DFT results

cubic silver tetracyanoborate (space group P-43m), -1.6% uniaxial strain along [001]; DFT-PBEsol; energy relative to the unstrained cell 0.126 meV/atom; uniaxial stress, positive in tension -0.112 GPa
pyrite-type lead dioxide, +1% biaxial strain in the (001) plane, other dimensions held; MACE-MPA-0 (machine-learned potential); energy relative to the unstrained cell 2.618 meV/atom; mean in-plane stress, positive in tension 3.026 GPa
tetragonal intermetallic Pd<sub>6</sub>NiBi (space group P4/mmm), +1% uniaxial strain along [001]; PET-OMat-S (machine-learned potential); energy relative to the unstrained cell 0.300 meV/atom; uniaxial stress, positive in tension 0.607 GPa
Ruddlesden-Popper barium orthostannate (space group I4/mmm), +3% shear strain between [110] and [001]; rigid-ion Morse (force field); energy relative to the unstrained cell 1.410 meV/atom; shear stress 0.924 GPa
tetragonal intermetallic Mn<sub>2</sub>Ga<sub>5</sub> (space group P4/mbm), +3.6% biaxial strain in the (110) plane, other dimensions held; DFT-r2SCAN (remark: doubtful); energy relative to the unstrained cell 19.30 meV/atom; mean in-plane stress, positive in tension 4.095 GPa
monoclinic intermetallic Cr<sub>2</sub>Mn (space group C2/m), +3% biaxial strain in the (010) plane, other dimensions held; MEAM (force field); energy relative to the unstrained cell 22.78 meV/atom; mean in-plane stress, positive in tension 9.226 GPa
face-centered cubic rhodium, +1% biaxial strain in the (110) plane; GFN1-xTB (tight binding); energy relative to the unstrained cell 3.592 meV/atom; mean in-plane stress, positive in tension 3.145 GPa
tetragonal Al<sub>2</sub>GeSe (space group I-42d), -2.4% biaxial strain in the (001) plane; SevenNet-0 (machine-learned potential); energy relative to the unstrained cell 5.394 meV/atom; mean in-plane stress, positive in tension -1.519 GPa
trigonal Ga<sub>8</sub>Se<sub>5</sub>S<sub>3</sub> (space group P3m1), +2% biaxial strain in the (0001) plane, other dimensions held; r2SCAN+D3(BJ); energy relative to the unstrained cell 7.486 meV/atom; mean in-plane stress, positive in tension 2.546 GPa
hexagonal intermetallic Mo<sub>2</sub>Cu<sub>3</sub>Ni<sub>3</sub> (space group P-6m2), +2.4% shear strain between [0001] and [11-20]; MACE-MPA-0 (machine-learned potential); energy relative to the unstrained cell 1.363 meV/atom; shear stress 1.443 GPa
monoclinic B<sub>4</sub>N<sub>2</sub>PSb (space group Cm), -1% biaxial strain in the (100) plane; r2SCAN+rVV10 (remark: doubtful); energy relative to the unstrained cell 2.944 meV/atom
orthorhombic intermetallic Pt<sub>7</sub>Ni<sub>5</sub> (space group Pmm2), +2% biaxial strain in the (010) plane, other dimensions held; PET-OMat-S (machine-learned potential); energy relative to the unstrained cell 15.51 meV/atom; mean in-plane stress, positive in tension 8.586 GPa
tetragonal potassium uranate (space group I4/mmm), +3% biaxial strain in the (100) plane, other dimensions held; DFT-r2SCAN; energy relative to the unstrained cell 14.27 meV/atom; mean in-plane stress, positive in tension 3.844 GPa
CrFe3Te4 (space group P-43m), -3% biaxial strain in the (001) plane; DFT-r2SCAN (remark: doubtful); energy relative to the unstrained cell 2.617 meV/atom; mean in-plane stress, positive in tension -0.755 GPa
orthorhombic intermetallic NaCa<sub>2</sub>Ga<sub>4</sub> (space group Immm), -2.25% biaxial strain in the (100) plane, other dimensions held; DFT-r2SCAN (remark: doubtful); energy relative to the unstrained cell 10.51 meV/atom
hexagonal Ba<sub>3</sub>SrNb<sub>2</sub>O<sub>9</sub> (barium strontium niobium oxide) (space group P6<sub>3</sub>/mmc), +2% biaxial strain in the (0001) plane; DFT-r2SCAN; energy relative to the unstrained cell 6.507 meV/atom; mean in-plane stress, positive in tension 3.296 GPa
B2 AgSc (space group Pm-3m), -1% biaxial strain in the (001) plane; PET-OMat-S (machine-learned potential); energy relative to the unstrained cell 0.607 meV/atom; mean in-plane stress, positive in tension -0.471 GPa
LaAuZn2Si (space group Imm2), -1.2% uniaxial strain along [100]; PET-MAD-S 1.6 (machine-learned potential); energy relative to the unstrained cell 0.785 meV/atom; uniaxial stress, positive in tension -1.105 GPa
orthorhombic CdZn<sub>4</sub>S<sub>2</sub>Se<sub>3</sub> (space group Imm2), -3% biaxial strain in the (100) plane; PET-OMat-S (machine-learned potential); energy relative to the unstrained cell 14.62 meV/atom; mean in-plane stress, positive in tension -3.368 GPa
BiAs7S12 (space group Pm), -1.6% biaxial strain in the (010) plane; rVV10; energy relative to the unstrained cell 1.794 meV/atom; mean in-plane stress, positive in tension -0.811 GPa
monoclinic Mg<sub>6</sub>Zn<sub>3</sub>HgS<sub>2</sub>Te<sub>8</sub> (space group Cm), -2% biaxial strain in the (100) plane; DFT-r2SCAN; energy relative to the unstrained cell 6.026 meV/atom; mean in-plane stress, positive in tension -1.643 GPa
wadsleyite (Mg2SiO4) (space group Imma), +2.4% biaxial strain in the (001) plane; PET-OMAD-S (machine-learned potential); energy relative to the unstrained cell 11.02 meV/atom; mean in-plane stress, positive in tension 7.176 GPa
L10 TiIr, -2.4% uniaxial strain along [001]; OFR2 (remark: doubtful); energy relative to the unstrained cell 6.497 meV/atom
D019 Ni<sub>3</sub>Sn, +2% uniaxial strain along [0001]; MACE-MPA-0 (machine-learned potential); energy relative to the unstrained cell 3.331 meV/atom; uniaxial stress, positive in tension 4.121 GPa
tetragonal Ti<sub>2</sub>Zr<sub>2</sub>O (titanium zirconium oxide) (space group P4/mmm), +0.8% biaxial strain in the (110) plane; MACE-MPA-0 (machine-learned potential); energy relative to the unstrained cell 1.521 meV/atom; mean in-plane stress, positive in tension 1.801 GPa
tetragonal Ti<sub>4</sub>CrN<sub>4</sub> (titanium chromium nitride) (space group I4/m), +1.2% biaxial strain in the (001) plane; DFT-HSE06 (remark: doubtful); energy relative to the unstrained cell 3.774 meV/atom; mean in-plane stress, positive in tension 4.998 GPa
orthorhombic HfZr<sub>3</sub>Mo<sub>2</sub>Si<sub>4</sub> (hafnium zirconium molybdenum silicide) (space group Amm2), -2% biaxial strain in the (001) plane; PET-OMAD-S (machine-learned potential); energy relative to the unstrained cell 12.72 meV/atom; mean in-plane stress, positive in tension -6.391 GPa
V4MnRu (space group P4/mmm), +1.5% shear strain between [100] and [001]; PET-MAD-S 1.6 (machine-learned potential); energy relative to the unstrained cell 0.728 meV/atom; shear stress 1.190 GPa
Rh2O3(II)-type Fe2O3 (space group Pbcn), -1.5% biaxial strain in the (100) plane; DFT-PBEsol (remark: doubtful); energy relative to the unstrained cell 7.425 meV/atom; mean in-plane stress, positive in tension -9.701 GPa
rhombohedral In<sub>2</sub>Ga<sub>5</sub>PSb<sub>6</sub> (space group R3m), +2.4% uniaxial strain along [0001]; N12; energy relative to the unstrained cell 4.516 meV/atom; uniaxial stress, positive in tension 2.158 GPa
trigonal Sc<sub>6</sub>SeTe<sub>8</sub> (space group P3m1), -1% biaxial strain in the (0001) plane; rev-vdW-DF2; energy relative to the unstrained cell 1.684 meV/atom; mean in-plane stress, positive in tension -0.895 GPa
monoclinic Ir<sub>3</sub>Se<sub>2</sub>Te<sub>4</sub> (space group C2/m), +1.5% uniaxial strain along [100], other dimensions held; PET-OMat-S (machine-learned potential); energy relative to the unstrained cell 2.865 meV/atom; uniaxial stress, positive in tension 2.596 GPa